Simulation summary

r²SCAN+rVV10 predicts that monoclinic Sr2ZnSbP (P21/m) has a valence-band separation E_v1 − E_v2 of 0.51 eV. r2SCAN predicts that orthorhombic Li5BiS4 (Immm) has a valence-band separation E_v1 − E_v2 of 1.11 eV. r²SCAN+rVV10 predicts that orthorhombic YSe2 (Immm) has a valence-band separation E_v1 − E_v2 of 0.42 eV. r²SCAN+rVV10 gives Rb3PrNd2S6 (C2/m) a valence-band separation E_v1 − E_v2 of 0.00 eV. r2SCAN predicts that hexagonal CsZn4SbO7 (P63mc) has a valence-band separation E_v1 − E_v2 of 0.00 eV. r2SCAN gives FeSi-type RuSi (P213) a valence-band separation E_v1 − E_v2 of 0.18 eV. r2SCAN gives monoclinic YAuOSe (P21) a valence-band separation E_v1 − E_v2 of 0.00 eV. r²SCAN+rVV10 predicts that monoclinic C13H7Cl2FO2 (P21) has a valence-band separation E_v1 − E_v2 of 0.06 eV. r²SCAN+rVV10 predicts that Rb5O2Br (Cmcm) has a valence-band separation E_v1 − E_v2 of 0.00 eV. r²SCAN+rVV10 gives monoclinic Ba2Bi2O2S3 (C2/m) a valence-band separation E_v1 − E_v2 of 0.98 eV. r2SCAN predicts that monoclinic Cs2LaAcO4 (P2/m) has a valence-band separation E_v1 − E_v2 of 0.00 eV. r²SCAN+rVV10 gives δ-GeS2 a valence-band separation E_v1 − E_v2 of 0.00 eV.